Simulation summary

Crystal & System & Functional & Remark & Peak cross-section of the O K-edge absorption (1st of 4 peaks) [Mb] & Peak cross-section of the O K-edge absorption (2nd of 4 peaks) [Mb] & Peak cross-section of the O K-edge absorption (3rd of 4 peaks) [Mb] & Peak cross-section of the O K-edge absorption (4th of 4 peaks) [Mb] \\
\hline
InGaZnO4 in a low-density amorphous state at 5.53 g/cm³ & O atom (neighbours Ga at 1.83 Å (which has 4 O), Zn at 1.96 Å (4 O), In at 2.06 Å (5 O)), non-defective cell, melt-quench realization 4, spectrum broadened by 1 eV, photon energies calibrated using the experimental ZnO peak & r2SCAN with half a core hole & not checked against measurements; a learned potential made the glass & 0.47 & 0.99 & 0.84 & 0.73 \\